At the r2SCAN+rVV10 with HSE06 band edges level, La(0001) [P6<sub>3</sub>/mmc] on an Ag<sub>2</sub>SiS<sub>3</sub>(10-1) [P2<sub>1</sub>/c] substrate (remark: this method failed a lab check: a barrier's change between two metals on one substrate) shows an electron barrier of 0.76 eV and a hole barrier of 1.75 eV.
At the r2SCAN+rVV10 with HSE06 band edges level, Hf<sub>2</sub>Ge(211) [I4/mcm] on a MgO(100) [Fm-3m] substrate (remark: this method failed a lab check: a barrier's change between two metals on one substrate) shows an electron barrier of 2.49 eV and a hole barrier of 4.21 eV.
According to r2SCAN with hybrid band edges, a-Al<sub>0.7</sub>Nb<sub>0.3</sub>O<sub>1.8</sub> on a 4H-SiC substrate (remark: a learned potential made the glass) has a hole barrier of 2.59 eV.
At the r²SCAN level, GaN(10-10) contacted by Mo<sub>2</sub>C shows an interface energy of 2.22 J/m².
At the r2SCAN+rVV10 level, BN(110) [F-43m]/Rh(110) [Fm-3m] (remark: an idealized interface; this method failed its lab check) shows an inverse interface capacitance with frozen ions of -1.9 m²/F and an added equivalent oxide thickness with frozen ions of -0.7 Å.
At the r2SCAN+rVV10 with HSE06 band edges level, Ta<sub>5</sub>N<sub>6</sub>(10-10) [P6<sub>3</sub>/mcm] on a Sr<sub>3</sub>SiO(010) [Pnma] substrate (remark: this method failed a lab check: a barrier's change between two metals on one substrate) shows an electron barrier of 0.73 eV and a hole barrier of -0.05 eV.
According to r2SCAN+rVV10, SrF<sub>2</sub>(110) [Fm-3m]/TiAl(110) [P4/mmm] (remark: this method missed its lab check) has a static permittivity of the film along the normal of 6.44.
According to r²SCAN, 3C-SiC(110) contacted by W<sub>5</sub>Si<sub>3</sub> has an interface energy of 2.82 J/m².
At the r2SCAN+rVV10 with HSE06 band edges level, Sb<sub>2</sub>Te(0001) [P-3m1] on an AlGaN<sub>2</sub>(100) [Pmc2<sub>1</sub>] [wurtzite (11-20)] substrate (remark: this method failed a lab check: a barrier's change between two metals on one substrate) shows an electron barrier of 2.23 eV and a hole barrier of 2.16 eV.
According to r2SCAN+rVV10 with HSE06 band edges, BeS(110) [F-43m] covered by CdSnAs<sub>2</sub>(110) [I-42d] has a valence offset (film less substrate) of 1.61 eV and a conduction offset (film less substrate) of -2.27 eV.
According to r2SCAN+rVV10 with HSE06 band edges, La(0001) [P6<sub>3</sub>/mmc] on a BaZnO<sub>2</sub>(10-10) [P3<sub>1</sub>21] substrate (remark: this method failed a lab check: a barrier's change between two metals on one substrate) has an electron barrier of 0.16 eV and a hole barrier of 3.82 eV.
According to r²SCAN, crystalline Y on amorphous HfO2 (remark: a learned potential made the glass; this method failed its lab check) has an effective work function of 3.360 eV.
At the r2SCAN+rVV10 level, Cc Cu2SnS3(010) on Pm-3m KHgF3(110) shows a work of separation of 1.03 J/m², a shortest distance across of 1.98 Å and an interface dipole of -0.10 eV.
At the r2SCAN+rVV10 with HSE06 band edges level, Ibam V6Si5(010) on I4/mmm Na2HgO2(001) (remark: this method failed a lab check: a barrier's change between two metals on one substrate) shows an electron barrier of 1.83 eV and a hole barrier of 0.96 eV.
At the r²SCAN level, AlGaAs<sub>2</sub>(001) contacted by Ru shows an interface energy of 1.37 J/m².
According to r2SCAN with HSE06 band edges, Si(110) contacted by TiSi, with interfacial S (remark: this method failed its lab check) has an electron barrier of 0.32 eV and a hole barrier of 0.80 eV.
According to r2SCAN+rVV10 with HSE06 band edges, In(101) on top of β-gallia-type Ga<sub>2</sub>O<sub>3</sub>(100) has an electron barrier of 0.31 eV.
According to r²SCAN, 6H-SiC(0001) contacted by Y<sub>3</sub>Si<sub>5</sub> has an interface energy of 1.85 J/m².
According to r2SCAN with hybrid band edges, amorphous Ba0.7Mg0.3O1 on 4H-SiC (remark: a learned potential made the glass) has a hole barrier of 0.894 eV.
According to a dielectric-dependent hybrid + spin-orbit coupling, an AgSbO<sub>3</sub>/K<sub>x</sub>Ag<sub>1−x</sub>SbO<sub>3</sub> (x = 0.5) heterostructure, strained to AgSbO<sub>3</sub> (001) (remark: this method failed a lab check: barrier for electrons) has an electron barrier from the first layer into the second of 0.002 eV.
According to r2SCAN+rVV10, Sn(110) [I4<sub>1</sub>/amd]/AgInSe<sub>2</sub>(110) [I-42d] (remark: this method failed a lab check: work of separation) has a work of separation of 0.71 J/m².
At the r2SCAN+rVV10 level, CaMg<sub>2</sub>As<sub>2</sub>(0001) [P-3m1]/TiS<sub>2</sub>(0001) [P-3m1] shows a work of separation of 0.74 J/m², a shortest distance across of 2.48 Å and an interface dipole of -1.92 eV.
At the r2SCAN with HSE06 band edges level, a crystalline W<sub>3</sub>HfC<sub>4</sub>/a-HfO<sub>2</sub> stack, with 7 O/nm² at the interface (remark: a learned potential made the glass; doubtful) shows a hole barrier of 3.81 eV.
According to r2SCAN+rVV10, Cu<sub>3</sub>Au(111) on top of MoO<sub>2</sub>(100) has a work of separation of 1.22 J/m², a work of adhesion (at most twice the metal's surface energy) of 1.22 J/m², a contact angle of 104 degrees and a spacing of 1.96 Å.